{"compound": "Al₂Cu₅Au", "space_group": "I4/mmm", "method": "PBEsol", "formation energy per atom [eV/atom]": -0.19}
{"compound": "GeTe₂", "space_group": "Pbcn", "system": "applied [100]–[001] shear of +2.25%", "method": "HSE06", "E_strain [meV atom⁻¹]": 1.165, "tangential stress [GPa]": 0.545}
{"compound": "GaZn₂Pd₄Mg", "space_group": "P4/mmm", "method": "BLYP", "volume [A^3/atom]": 15.7}
{"compound": "Bi₂S₂Te", "space_group": "C2/m", "system": "uniaxially strained by -1.5% along [100]", "method": "HSE06+D3(BJ)", "calculated VBM–CBM gap [eV]": 1.62}
{"compound": "NbZrN₂", "space_group": "C2/m", "method": "r2SCAN", "volume [A^3/atom]": 11.4}
{"compound": "CuBeP", "space_group": "F-43m", "method": "r²SCANh", "calculated VBM–CBM gap [eV]": 1.39}
{"compound": "Ta₃NaCs₂O₉", "space_group": "P-3m1", "method": "MACE-MPA-0+D3(BJ) (machine-learned potential)", "formation energy per atom [eV/atom]": -2.67}
{"compound": "AuCs₂Cl", "space_group": "P4/mmm", "method": "r²SCAN+D3(BJ)", "formation energy per atom [eV/atom]": -1.31}
{"compound": "In₄GeSb₂S", "space_group": "I-42m", "method": "HSE06", "remark": "doubtful: the gap is so narrow that the bands may be inverted", "CBM effective mass [m_0]": 0.02}
{"compound": "VRbOBrCl₃", "space_group": "P1", "method": "r2SCAN", "remark": "doubtful", "static relative permittivity": 6.5}
{"compound": "SnCoCuAu", "space_group": "P3m1", "system": "external pressure of 10 GPa", "method": "HSE06", "density of states within about 0.2 eV of the Fermi energy [states/eV per atom]": 0.261, "mean magnitude of the group velocity on the Fermi surface [10⁵ m/s]": 6.692}
{"compound": "PdCo₄", "space_group": "Immm", "method": "PBEsol", "longitudinal sound velocity vl (polycrystalline) [km/s]": 6.021, "polycrystalline transverse sound velocity [km/s]": 3.200, "Debye temperature derived from elastic moduli [K]": 473.3}
{"compound": "AlAs", "system": "under biaxial strain of +1.5% in the (110) plane, other dimensions fixed", "method": "HSE06", "calculated minimum vertical band gap [eV]": 2.548, "expt.": "unstrained AlAs (F-43m): smallest direct gap 2.9 eV (300 K)"}
{"compound": "MgPtIn", "space_group": "I4mm", "method": "rMS-RPBEl", "density of states within about 0.2 eV of the Fermi energy [states/eV per atom]": 0.288, "mean magnitude of the group velocity on the Fermi surface [10⁵ m/s]": 8.931}
{"compound": "InAlPAs", "space_group": "P3m1", "system": "-3% uniaxial strain along [1-100]", "method": "PBEsol", "volume [A^3/atom]": 23.7}
{"compound": "HfBaAs₂", "space_group": "P6₃/mmc", "method": "HSE06", "volume [A^3/atom]": 26.3}
{"compound": "SnSrS₃", "space_group": "Pnma", "method": "PET-OMAD-S (machine-learned potential)", "formation energy per atom [eV/atom]": -1.08}
{"compound": "Ru₂IrNb₃", "space_group": "P4/mmm", "method": "PET-OMat-S (machine-learned potential)", "volume [A^3/atom]": 16.2}
{"compound": "HgPb₄STe₄", "space_group": "R3m", "method": "r2SCAN", "calculated minimum vertical band gap [eV]": 0.890}
{"compound": "Sc4Pt4Bi3Sb", "space_group": "P-43m", "method": "r2SCAN", "incompressibility [GPa]": 113}
{"compound": "Cd₃PClI₂", "space_group": "Pm", "method": "PBEsol", "lattice constant a [Å]": 7.043, "cell parameter along the b axis [Å]": 4.361, "unit-cell parameter c [Å]": 7.718, "density [g/cm3]": 4.617, "mean nearest-neighbour distance [Å]": 2.599, "lattice angle β of the conventional cell [degrees]": 93.96}
{"compound": "AgRh₂Zr", "space_group": "P4/mmm", "method": "HSE06", "remark": "without LO-TO splitting", "highest-frequency Γ mode without LO–TO splitting [1/cm]": 212}
{"compound": "GaSrSi", "space_group": "I4₁md", "method": "r2SCAN", "volume [A^3/atom]": 23.6}
{"compound": "Ba6MoWO12", "space_group": "R-3", "method": "PBEsol", "Hill shear modulus [GPa]": 23.31, "Hill-averaged Young's modulus [GPa]": 64.30, "second-order elastic constant C11 [GPa]": 130.2, "second-order elastic constant C12 [GPa]": 67.04, "second-order elastic constant C13 [GPa]": 71.89, "second-order elastic constant C33 [GPa]": 116.0}
{"compound": "RuCa₂N₂", "space_group": "I4/mmm", "method": "MACE-MPA-0 (machine-learned potential)", "volume [A^3/atom]": 16.6}
{"compound": "HfZrW2V4Ge4", "space_group": "I4mm", "method": "vdW-DF3-opt2", "formation energy per atom [eV/atom]": -0.34}
{"compound": "ordered CsMg₀.₅Cd₀.₅As₀.₇₅P₀.₂₅", "space_group": "Fmm2", "method": "HSE12s", "calculated VBM–CBM gap [eV]": 1.35}
{"compound": "L12 GaNi₃", "method": "PBEsol+DMFT", "largest long-lived d-shell local moment in the paramagnetic state [Bohr magnetons]": 0.166, "largest unscreened (instantaneous) d-shell local moment [Bohr magnetons]": 1.013, "quasiparticle mass enhancement 1/Z": 1.736}
{"compound": "PdRu", "space_group": "R-3m", "method": "r2SCAN", "ρ0λ within the basal plane [10⁻¹⁶ Ω m²]": 4.838, "ρ × λ parallel to the c axis [10⁻¹⁶ Ω m²]": 4.497}
{"compound": "K3Au3H4F2", "space_group": "Cm", "method": "r2SCAN", "remark": "without LO-TO splitting", "highest-frequency Γ mode without LO–TO splitting [1/cm]": 2312}
{"compound": "Bi3InS6", "space_group": "R3m", "method": "rVV10", "frequency of the lowest Γ-point optical mode (negative values denote imaginary frequencies) [1/cm]": 19.64}
{"compound": "V₄Ti₄C₃N", "space_group": "I4mm", "method": "PBEsol", "volume [A^3/atom]": 11.2}